Calculated properties

When the phosphorus interstitial (P$_{i}$) in titanium disilicide (TiSi$_2$) (space group Fddd) (P takes a site of Si and pushes that atom out, under 1 bar of P2, if no compound forms) is calculated with DFT-r2SCAN (remark: not checked against measurements; a lower, broken-up form of the interstitial isn't counted), the log10 of the phosphorus solubility (atoms per host atom) at 100 °C is -21.4, the log10 of the phosphorus solubility (atoms per host atom) at 400 °C is -13.6 and the log10 of the phosphorus solubility (atoms per host atom) at 800 °C is -10.0.
We ran r²SCAN+rVV10 on rescaled r²SCAN geometries on P bound to a monovacancy in ruthenium (Ru) (space group P6$_3$/mmc) (vacancies in equilibrium, under 1 bar each of PH3 and H2, if no compound forms) (remark: not checked against measurements; beyond the dilute limit, so only a formal value) and found that its log10 of the phosphorus solubility (atoms per host atom) at 100 °C is 0.8, its log10 of the phosphorus solubility (atoms per host atom) at 400 °C is 1.4 and its log10 of the phosphorus solubility (atoms per host atom) at 800 °C is 1.8.
When P bound to a monovacancy in tungsten (W) (space group Im$\bar{3}$m) (vacancies in equilibrium, under 1 bar of P2, if no compound forms) is calculated with DFT-r2SCAN (remark: not checked against measurements), the log10 of the phosphorus solubility (atoms per host atom) at 100 °C is -10.5, the log10 of the phosphorus solubility (atoms per host atom) at 400 °C is -7.4 and the log10 of the phosphorus solubility (atoms per host atom) at 800 °C is -6.0.
When the phosphorus interstitial (P$_{i}$) in copper dialuminide (CuAl$_2$) (space group I4/mcm) (under 1 bar of P2, if no compound forms) is calculated with PBEsol on rescaled r²SCAN geometries (remark: not checked against measurements), the log10 of the phosphorus solubility (atoms per host atom) at 100 °C is -4.1, the log10 of the phosphorus solubility (atoms per host atom) at 400 °C is -4.2 and the log10 of the phosphorus solubility (atoms per host atom) at 800 °C is -4.2.
When interstitial P in RuAl (space group Pm-3m) (under 1 bar each of PH3 and H2, if no compound forms) is calculated with DFT-r2SCAN (remark: not checked against measurements), the log10 of the phosphorus solubility (atoms per host atom) at 100 °C is -36.6, the log10 of the phosphorus solubility (atoms per host atom) at 400 °C is -20.1 and the log10 of the phosphorus solubility (atoms per host atom) at 800 °C is -12.3.
When the phosphorus interstitial (P$_{i}$) in IrAl (space group Pm$\bar{3}$m) (under 1 bar each of PH3 and H2, if no compound forms) is calculated with RPBE on rescaled r²SCAN geometries (remark: not checked against measurements; the real crystal is probably full of vacancies, unlike this ideal one; the small cell strains the interstitial, raising its energy), the log10 of the phosphorus solubility (atoms per host atom) at 100 °C is -81.3, the log10 of the phosphorus solubility (atoms per host atom) at 400 °C is -44.5 and the log10 of the phosphorus solubility (atoms per host atom) at 800 °C is -27.4.
When P bound to a monovacancy in copper (Cu) (space group Fm$\bar{3}$m) (vacancies in equilibrium, under 1 bar each of PH3 and H2, if no compound forms) is calculated with PBEsol on rescaled r²SCAN geometries (remark: not checked against measurements; beyond the dilute limit, so only a formal value), the log10 of the phosphorus solubility (atoms per host atom) at 100 °C is 3.8, the log10 of the phosphorus solubility (atoms per host atom) at 400 °C is 2.8 and the log10 of the phosphorus solubility (atoms per host atom) at 800 °C is 2.4.
When the phosphorus interstitial (P$_{i}$) in rhodium (Rh) (space group Fm$\bar{3}$m) (under 1 bar of P2, if no compound forms) is calculated with PBEsol on rescaled r²SCAN geometries (remark: not checked against measurements), the log10 of the phosphorus solubility (atoms per host atom) at 100 °C is -3.7, the log10 of the phosphorus solubility (atoms per host atom) at 400 °C is -4.3 and the log10 of the phosphorus solubility (atoms per host atom) at 800 °C is -4.6.